Simulation summary

PBEsol predicts that intermetallic NbRu₂Cu in P4/mmm, #123 has a C13 of 225.9 GPa, a C33 of 332.2 GPa, a C44 of 153.9 GPa, an unscreened plasma energy averaged over polarisation directions of 5.537 eV, an intraband plasma energy for polarisation parallel to the basal plane of 5.830 eV and a Drude plasma energy ħω_p along the c axis of 4.900 eV.
PBEsol predicts that ordered OsSi₀.₇₅Ge₀.₂₅ in R3, #146 has a C13 of 124.7 GPa, a C33 of 412.9 GPa, a C44 of 74.49 GPa, a Poisson's ratio (Voigt–Reuss–Hill average) of 0.335, an aggregate compressional wave velocity VP of 4.889 km/s and a vt (polycrystal) of 2.434 km/s.
PBEsol predicts that RbSrAs in P4/nmm has a C13 of 14.57 GPa, a C33 of 32.60 GPa, a C44 of 3.38 GPa, a Poisson's ratio (Voigt–Reuss–Hill average) of 0.325, an aggregate compressional wave velocity VP of 2.837 km/s and a vt (polycrystal) of 1.444 km/s.
PBEsol predicts that AlB4P4Sb in I-4 has a C13 of 82.56 GPa, a C33 of 242.8 GPa, a C44 of 124.5 GPa, a Poisson's ratio (Voigt–Reuss–Hill average) of 0.192, an empirical Vickers hardness estimate of 15.60 GPa and an aggregate compressional wave velocity VP of 8.570 km/s.
HSE06 gives intermetallic TaNbWRu in P4mm, #99 a C13 of 154.1 GPa, a C33 of 475.7 GPa, a C44 of 88.83 GPa, a Poisson's ratio (Voigt–Reuss–Hill average) of 0.310, an aggregate compressional wave velocity VP of 5.406 km/s and a vt (polycrystal) of 2.835 km/s.
PBEsol predicts that Ca₂SrBaAs₂O in I4mm, #107 has a C13 of 25.41 GPa, a C33 of 87.03 GPa, a C44 of 28.28 GPa, a Poisson's ratio (Voigt–Reuss–Hill average) of 0.222, an aggregate compressional wave velocity VP of 4.741 km/s and a vt (polycrystal) of 2.835 km/s.
PBEsol gives Y2AsTe in R3m a C13 of 49.46 GPa, a C33 of 139.8 GPa, a C44 of 59.29 GPa, an unscreened plasma energy averaged over polarisation directions of 2.985 eV, an intraband plasma energy for polarisation parallel to the basal plane of 3.533 eV and a Drude plasma energy ħω_p along the c axis of 1.329 eV.
PBEsol gives SrCaAsCl in R3m a C13 of 19.59 GPa, a C33 of 43.09 GPa, a C44 of 16.09 GPa, a Poisson's ratio (Voigt–Reuss–Hill average) of 0.274, an aggregate compressional wave velocity VP of 3.977 km/s and a vt (polycrystal) of 2.220 km/s.